Computed values

[DFT (r2SCAN)] Sm2Te3O12 (P-3m1): ρ_calc = 5.26 g/cm3, formation energy ΔE_cp relative to the most competing phases = 33 meV atom⁻¹
[G0W0 from r2SCAN (with r2SCAN's spin-orbit coupling added)] SeO2 (I4/m): computed lowest direct G₀W₀ quasiparticle gap including SOC = 6.56 eV, computed minimum direct gap minus fundamental gap from G0W0 with spin-orbit coupling = 0.11 eV
[DFT (r2SCAN)] MgFe2Rh4Hg2H (I4/mmm): maximum local magnetic moment = 3.44 μ_B, magnetic polarization J = 0.00 T, magnitude of the spin polarisation P at the Fermi energy = 0.00 %, lowest energy among non-FM spin configurations, referenced to FM = -35 meV per magnetic atom
[r2SCAN+U] V2Mo3O12 (C2/c): maximum local magnetic moment = 1.45 μ_B, magnetic polarization J = 0.00 T, lowest energy among non-FM spin configurations, referenced to FM = -3 meV per magnetic atom
[r2SCAN+U+rVV10] Ni6V2Mo2O17 (R32): E_f = -1.7 eV per atom
[DFT (r2SCAN)] NaNiAl2 (Cmcm): ρ_calc = 2.96 g/cm3, E_coh = 3.41 eV per atom, N(E_F) = 0.296 per eV per atom
[DFT (r2SCAN)] LiCaGaN2 (P2_1/c): ρ_calc = 4.09 g/cm3, E_coh = 4.07 eV per atom [measured: LiCaGaN2 (monoclinic): density = 4.042 g/cm³ (173 K, calculated from X-ray cell)]
[DFT (r2SCAN)] CaIr2Si2 (P4/nmm): ρ_calc = 9.54 g/cm3, formation energy ΔE_cp relative to the most competing phases = 53 meV atom⁻¹, E_coh = 6.10 eV per atom, N(E_F) = 0.41 per eV per atom
[r2SCAN+rVV10] Zn3MoO6 (P-421m), (001) surface: semi-local DFT ionization potential (IP) = 9.32 eV, semilocal EA = 7.26 eV
[DFT (r2SCAN)] LaTa3O9 (Pnma): self-trapped hole (STH) binding energy = 0.52 eV, self-trapped hole level depth = 1.51 eV
[DFT (r2SCAN)] MgNb4O10 (P1): ρ_calc = 5.21 g/cm3, formation energy ΔE_cp relative to the most competing phases = 73 meV atom⁻¹, E_coh = 6.54 eV per atom
[DFT (r2SCAN)] Ni2GeSb (Pmmn): shear modulus = 53 GPa, Young modulus = 142 GPa